DFT results

We ran an independent-particle absorption spectrum (r²SCAN, shifted to HSE06's gap) on Rb4HgAs2 (space group R-3m) and found that its electronic contribution to the relative permittivity at the independent-particle level is 5.42, its polarization anisotropy of the absorption onset is 0.20 eV and its computed absorption onset offset E_onset − Eg is 0.80 eV.